First-principles data

1. amorphous InGaZnO4 of low density (5.24 g/cm³), O atom (bonded to 2 In and 1 Ga; 3.08 Å from the defect) at an O vacancy holding two H (charge 0; as two H on metals; the missing O was bonded to 2 In and 1 Ga; nearest metals Ga at 1.8 Å, In at 2.3 Å, In at 2.4 Å, Ga at 3.2 Å and Ga at 3.4 Å): HSE06 on r2SCAN geometries (remark: such values missed their lab check; a learned potential made the glass) quadrupole coupling C_Q of ¹⁷O 5.29 MHz
2. amorphous Ga-Zn oxide (Ga:Zn = 1:5), O atom (bonded to 4 Zn; 2.97 Å from the defect) at interstitial H (charge +1; as a hydroxyl; nearest metals Zn at 2.4 Å, Zn at 2.6 Å, Zn at 2.6 Å, Zn at 3.0 Å and Ga at 3.0 Å): HSE06 on r2SCAN geometries (remark: such values missed their lab check; a learned potential made the glass) quadrupole coupling C_Q of ¹⁷O -1.72 MHz
3. amorphous In-Zn oxide (In:Zn = 1:2), O atom (bonded to 3 In and 1 Zn; 3.77 Å from the defect) at an O vacancy holding two H (charge 0; as two H on metals; the missing O was bonded to 4 In; nearest metals In at 2.3 Å, In at 2.6 Å, In at 2.6 Å, In at 2.8 Å and Zn at 3.0 Å): r2SCAN (remark: such values missed their lab check; a learned potential made the glass) quadrupole coupling C_Q of ¹⁷O 2.34 MHz, field-gradient asymmetry η 0.45
4. amorphous In-Ga-Zn oxide (In:Ga:Zn = 2:1:1), O atom (bonded to 3 In and 1 Zn; 3.96 Å from the defect) at interstitial H (charge +1; as a hydroxyl; nearest metals Zn at 2.3 Å, Zn at 2.3 Å, In at 2.6 Å, Ga at 2.8 Å and In at 3.0 Å): LAK on r2SCAN geometries (remark: such values missed their lab check; a learned potential made the glass) quadrupole coupling C_Q of ¹⁷O -2.74 MHz
5. a-GaZnO (Ga:Zn = 2:1), O atom (bonded to 1 Ga and 2 Zn at 1.82 to 1.96 Å), melt-quench model no. 1, without defects: LAK on r2SCAN geometries (remark: such values missed their lab check; a learned potential made the glass) quadrupole coupling C_Q of ¹⁷O -4.20 MHz
6. amorphous multicomponent oxide with In, Ga and Zn cations in a mole ratio of 4:2:3, O atom (bonded to 1 Ga and 2 Zn at 1.83 to 1.99 Å), melt-quench model no. 2, without defects: HSE06 on r2SCAN geometries (remark: such values missed their lab check; a learned potential made the glass) quadrupole coupling C_Q of ¹⁷O 4.84 MHz
7. amorphous In-Ga-Zn oxide (In:Ga:Zn = 1:3:6), O atom (bonded to 1 Ga and 3 Zn; to 1 Ga and 2 Zn without the defect; 2.55 Å from the defect) at interstitial H (charge -1; as H on metal; nearest metals Zn at 1.7 Å, Zn at 1.7 Å, Zn at 2.9 Å, Ga at 3.0 Å and Zn at 3.3 Å): r2SCAN (remark: such values missed their lab check; a learned potential made the glass; usually not the lowest form at this charge; includes a lasting rearrangement of the glass; the sign means little, as η is near 1) quadrupole coupling C_Q of ¹⁷O 2.45 MHz, field-gradient asymmetry η 0.95
8. amorphous Ga2O3 (a-Ga2O3), O atom (bonded to 2 Ga; 3.90 Å from the defect) at an O vacancy holding one H (charge -1; as H on metal; the missing O was bonded to 3 Ga; nearest metals Ga at 1.7 Å, Ga at 1.8 Å, Ga at 2.5 Å, Ga at 3.0 Å and Ga at 3.7 Å): LAK on r2SCAN geometries (remark: such values missed their lab check; a learned potential made the glass; metals trap two of the electrons, and in HSE06 such forms are almost never as stable as charge +1; the sign means little, as η is near 1) quadrupole coupling C_Q of ¹⁷O -4.73 MHz
9. amorphous multicomponent oxide with In, Ga and Zn cations in a mole ratio of 1:4:1, O atom (bonded to 1 In, 1 Ga and 1 Zn; 3.36 Å from the defect) at an O vacancy (charge 0; the missing O was bonded to 1 In and 2 Ga; nearest metals In at 1.1 Å, Ga at 1.5 Å, Ga at 3.2 Å, Ga at 3.3 Å and Ga at 3.4 Å): r2SCAN (remark: such values missed their lab check; a learned potential made the glass; includes a lasting rearrangement of the glass) quadrupole coupling C_Q of ¹⁷O 3.84 MHz, field-gradient asymmetry η 0.66
10. a-GaZnO (Ga:Zn = 1:1), O atom (bonded to 1 Ga and 3 Zn; 3.61 Å from the defect) at interstitial H (charge -1; as a hydroxyl; nearest metals Ga at 2.2 Å, Ga at 2.4 Å, Zn at 2.4 Å, Zn at 2.6 Å and Zn at 2.7 Å): HSE06 on r2SCAN geometries (remark: such values missed their lab check; a learned potential made the glass; metals trap two of the electrons, and in HSE06 such forms are almost never as stable as charge +1; includes a lasting rearrangement of the glass) quadrupole coupling C_Q of ¹⁷O -2.67 MHz
11. amorphous multicomponent oxide with In, Ga and Zn cations in a mole ratio of 10:1:1, O atom (bonded to 4 In at 2.11 to 2.32 Å), melt-quench model no. 1, without defects: HSE06 on r2SCAN geometries (remark: such values missed their lab check; a learned potential made the glass) quadrupole coupling C_Q of ¹⁷O 1.99 MHz
12. amorphous multicomponent oxide with In, Ga and Zn cations in a mole ratio of 2:2:1, O atom (bonded to 1 In, 2 Ga and 1 Zn; 3.81 Å from the defect) at interstitial H (charge -1; as H on metal; nearest metals In at 1.8 Å, In at 2.0 Å, Ga at 2.8 Å, In at 3.1 Å and Zn at 3.2 Å): r2SCAN (remark: such values missed their lab check; a learned potential made the glass; usually not the lowest form at this charge) quadrupole coupling C_Q of ¹⁷O 3.91 MHz, field-gradient asymmetry η 0.42
13. a-InZnO (In:Zn = 1:1), O atom (bonded to 3 In and 1 Zn at 2.15 to 2.22 Å), melt-quench model no. 4, without defects: r2SCAN (remark: such values missed their lab check; a learned potential made the glass) quadrupole coupling C_Q of ¹⁷O 1.64 MHz, field-gradient asymmetry η 0.39
14. amorphous multicomponent oxide with In, Ga and Zn cations in a mole ratio of 1:1:2, O atom (bonded to 2 In and 1 Ga; 3.51 Å from the defect) at interstitial H (charge +1; as a hydroxyl; nearest metals Ga at 2.4 Å, Zn at 2.5 Å, Ga at 3.2 Å, In at 3.3 Å and In at 3.6 Å): HSE06 on r2SCAN geometries (remark: such values missed their lab check; a learned potential made the glass) quadrupole coupling C_Q of ¹⁷O 6.23 MHz
15. amorphous In-Ga-Zn oxide (In:Ga:Zn = 1:3:2), O atom (bonded to 2 In and 1 Ga; 2.90 Å from the defect) at interstitial H (charge -1; as a hydroxyl; nearest metals Ga at 2.4 Å, In at 2.7 Å, In at 2.8 Å, Ga at 3.1 Å and Zn at 3.4 Å): LAK on r2SCAN geometries (remark: such values missed their lab check; a learned potential made the glass; metals trap two of the electrons, and in HSE06 such forms are almost never as stable as charge +1) quadrupole coupling C_Q of ¹⁷O 5.01 MHz
16. amorphous multicomponent oxide with In, Ga and Zn cations in a mole ratio of 4:1:1, O atom (bonded to 3 In; 3.14 Å from the defect) at interstitial H (charge -1; as a hydroxyl; nearest metals Ga at 2.5 Å, Zn at 2.7 Å, In at 2.7 Å, Zn at 3.1 Å and In at 3.2 Å): r2SCAN (remark: such values missed their lab check; a learned potential made the glass; it may ionize in a larger cell; metals trap two of the electrons, and in HSE06 such forms are almost never as stable as charge +1) quadrupole coupling C_Q of ¹⁷O 6.26 MHz, field-gradient asymmetry η 0.24
17. amorphous In-Ga oxide (In:Ga = 1:1), O atom (bonded to 1 In and 2 Ga; 3.31 Å from the defect) at an O vacancy holding one H (charge +1; as H on metal; the missing O was bonded to 3 In; nearest metals In at 2.0 Å, In at 2.2 Å, In at 2.5 Å, Ga at 3.4 Å and In at 3.4 Å): LAK on r2SCAN geometries (remark: such values missed their lab check; a learned potential made the glass) quadrupole coupling C_Q of ¹⁷O 4.85 MHz
18. amorphous multicomponent oxide with In, Ga and Zn cations in a mole ratio of 3:1:1, O atom (bonded to 2 In and 1 Ga; 3.87 Å from the defect) at an O vacancy holding one H (charge +1; as H on metal; the missing O was bonded to 2 In and 2 Zn; nearest metals Zn at 1.8 Å, In at 2.2 Å, Zn at 2.6 Å, In at 3.1 Å and Ga at 3.1 Å): HSE06 on r2SCAN geometries (remark: such values missed their lab check; a learned potential made the glass) quadrupole coupling C_Q of ¹⁷O 3.40 MHz
19. a-InGaO (In:Ga = 1:2), O atom (bonded to 3 Ga; 3.94 Å from the defect) at interstitial H (charge -1; as H on metal; nearest metals In at 1.8 Å, Ga at 1.9 Å, Ga at 3.2 Å, In at 3.3 Å and Ga at 3.7 Å): r2SCAN (remark: such values missed their lab check; a learned potential made the glass; usually not the lowest form at this charge) quadrupole coupling C_Q of ¹⁷O 6.74 MHz, field-gradient asymmetry η 0.21
20. amorphous In-Ga-Zn oxide (In:Ga:Zn = 1:2:1), O atom (bonded to 1 Ga and 3 Zn; 3.53 Å from the defect) at an O vacancy holding one H (charge -1; as H on metal; the missing O was bonded to 3 Ga; nearest metals Ga at 1.4 Å, Zn at 2.0 Å, Ga at 2.3 Å, Zn at 3.0 Å and Ga at 3.2 Å): HSE06 on r2SCAN geometries (remark: such values missed their lab check; a learned potential made the glass; metals trap two of the electrons, and in HSE06 such forms are almost never as stable as charge +1) quadrupole coupling C_Q of ¹⁷O -2.27 MHz
21. amorphous In-Ga-Zn oxide (In:Ga:Zn = 2:1:2), O atom (bonded to 2 In and 1 Ga at 1.90 to 2.11 Å), defect-free, quenched sample 2: r2SCAN (remark: such values missed their lab check; a learned potential made the glass) quadrupole coupling C_Q of ¹⁷O 5.12 MHz, field-gradient asymmetry η 0.45
22. a-GaZnO (Ga:Zn = 5:1), O atom (bonded to 2 Ga and 2 Zn at 1.90 to 2.12 Å), melt-quench model no. 1, without defects: HSE06 on r2SCAN geometries (remark: such values missed their lab check; a learned potential made the glass) quadrupole coupling C_Q of ¹⁷O 2.54 MHz
23. amorphous multicomponent oxide with In, Ga and Zn cations in a mole ratio of 5:1:6, O atom (bonded to 2 In, 1 Ga and 1 Zn; 3.26 Å from the defect) at an O vacancy (charge 0; the missing O was bonded to 2 In and 1 Ga; nearest metals Ga at 1.5 Å, In at 1.8 Å, Zn at 3.2 Å, In at 3.3 Å and Zn at 3.4 Å): r2SCAN (remark: such values missed their lab check; a learned potential made the glass; includes a lasting rearrangement of the glass) quadrupole coupling C_Q of ¹⁷O 3.80 MHz, field-gradient asymmetry η 0.58
24. amorphous multicomponent oxide with In, Ga and Zn cations in a mole ratio of 3:2:1, O atom (bonded to 2 Ga at 1.81 to 1.83 Å), melt-quench model no. 1, without defects: LAK on r2SCAN geometries (remark: such values missed their lab check; a learned potential made the glass) quadrupole coupling C_Q of ¹⁷O 4.60 MHz
25. amorphous In-Ga-Zn oxide (In:Ga:Zn = 3:1:2), O atom (bonded to 2 In, 1 Ga and 1 Zn; 3.59 Å from the defect) at an O vacancy (charge +2; the missing O was bonded to 1 In, 1 Ga and 2 Zn; nearest metals Zn at 2.0 Å, Zn at 2.3 Å, In at 2.6 Å, Ga at 2.6 Å and In at 3.3 Å): LAK on r2SCAN geometries (remark: such values missed their lab check; a learned potential made the glass) quadrupole coupling C_Q of ¹⁷O 1.49 MHz
26. amorphous In-Zn oxide (In:Zn = 5:1), O atom (bonded to 3 In and 1 Zn; 2.78 Å from the defect) at an O vacancy holding one H (charge +1; as H on metal; the missing O was bonded to 4 In and 1 Zn; nearest metals Zn at 1.9 Å, In at 2.4 Å, In at 2.6 Å, In at 2.8 Å and In at 2.8 Å): r2SCAN (remark: such values missed their lab check; a learned potential made the glass) quadrupole coupling C_Q of ¹⁷O 1.33 MHz, field-gradient asymmetry η 0.09
27. amorphous multicomponent oxide with In, Ga and Zn cations in a mole ratio of 5:1:3, O atom (bonded to 2 In, 1 Ga and 1 Zn; 2.27 Å from the defect) at interstitial H (charge +1; as a hydroxyl; nearest metals In at 2.3 Å, In at 2.5 Å, In at 2.6 Å, Ga at 2.6 Å and In at 3.2 Å): r2SCAN (remark: such values missed their lab check; a learned potential made the glass) quadrupole coupling C_Q of ¹⁷O -3.74 MHz, field-gradient asymmetry η 0.53
28. amorphous In2O3, O atom (bonded to 4 In at 2.12 to 2.32 Å), defect-free, quenched sample 2: LAK on r2SCAN geometries (remark: such values missed their lab check; a learned potential made the glass) quadrupole coupling C_Q of ¹⁷O -1.37 MHz
29. a-GaZnO (Ga:Zn = 1:2), O atom (bonded to 4 Zn; 3.58 Å from the defect) at an O vacancy (charge 0; the missing O was bonded to 2 Ga and 1 Zn; nearest metals Ga at 1.6 Å, Ga at 1.6 Å, Zn at 2.9 Å, Zn at 3.4 Å and Zn at 3.4 Å): LAK on r2SCAN geometries (remark: such values missed their lab check; a learned potential made the glass; includes a lasting rearrangement of the glass) quadrupole coupling C_Q of ¹⁷O -1.67 MHz